## BaCo2P2O8(01-12) (No. 148), terminated by O over Co
r2SCAN+U results
shift of the outer O atoms toward the vacuum, relative to the slab midplane: 0.00 angstrom

## Y2Ti2O7 (C2/m), (110) surface, ending in O over O and Y
DFT-r2SCAN results
shift of the outer O atoms toward the vacuum, relative to the slab midplane: -0.02 angstrom